optB88-vdW run on TaTi5In2 [I4/mmm] (remark: doubtful: it includes the strain energy of another functional's geometry) finished: ΔEf = -0.1 eV atom⁻¹
OFR2 run on Al3Fe2Si [Fd-3m, No. 227] finished: ΔEf = -0.4 eV atom⁻¹
SG4 run on CdTlBr3 [Pnma, No. 62] (remark: doubtful: it includes the strain energy of another functional's geometry) finished: ΔEf = -0.9 eV atom⁻¹
hybrid DFT (HSE06) run on Ca2Ge3O8 [C2/m, No. 12] finished: ΔEf = -2.2 eV atom⁻¹
rSCAN run on Pb2MgSSe2 [Imm2, No. 44] (remark: doubtful: it includes the strain energy of another functional's geometry) finished: ΔEf = -0.9 eV atom⁻¹
DFT-LDA run on BaCsTeF [P4/nmm, No. 129] finished: ΔEf = -2.4 eV atom⁻¹
DFT (PBEsol) run on In4SiCS2 [I-42m] finished: ΔEf = 0.0 eV atom⁻¹
DFT (PBEsol) run on Hf3Co2NiSi3 [P3m1] finished: ΔEf = -0.5 eV atom⁻¹